Computed values

With BLYP, we obtain for rock salt indium arsenide (space group Fm-3m) (1 GPa) an electronic density of states near the Fermi level (within about 0.2 eV) of 0.692 states/eV per atom and a mean Fermi velocity ⟨v_F⟩ of 7.351 10⁵ m/s.
Calculations on NiPd5In4 (space group C2/m) with r²SCAN (remark: doubtful) yield an electronic density of states near the Fermi level (within about 0.2 eV) of 0.387 states/eV per atom.
Calculations on Sr2Zn3Ga4Si (space group P-4m2) (biaxial ε_∥ = -0.8%, (001) plane) with PBEsol (remark: doubtful) yield an electronic density of states near the Fermi level (within about 0.2 eV) of 0.323 states/eV per atom and a strain energy per atom of 0.949 meV/atom.
With vdW-DF3-opt2, we obtain for SrNi2Si2 (space group I4/mmm) an electronic density of states near the Fermi level (within about 0.2 eV) of 0.615 states/eV per atom.
With PBEsol, we obtain for Nb3Zn2 (space group I4/mmm) an electronic density of states near the Fermi level (within about 0.2 eV) of 0.817 states/eV per atom, a Hill shear modulus of 19.04 GPa, a Hill-averaged Young's modulus of 54.65 GPa, a C11 of 191.3 GPa, a C12 of 127.3 GPa and a C13 of 107.1 GPa.
With LAK, we obtain for TiPdNiAl (space group P-6m2) an electronic density of states near the Fermi level (within about 0.2 eV) of 0.650 states/eV per atom.
Calculations on Ti2Sn (space group P63/mmc) with LDA yield an electronic density of states near the Fermi level (within about 0.2 eV) of 0.592 states/eV per atom.
Calculations on MgCuZn2O4 (space group I-42m) (2 GPa) with PBEsol yield an electronic density of states near the Fermi level (within about 0.2 eV) of 0.629 states/eV per atom, a spin polarisation in the vicinity of the Fermi level of -95.04 % and a maximum site-projected spin moment of 0.559 μ_B.